[r²SCAN] Co5Al6 (Immm): magnetic moment = 0.0 μB per atom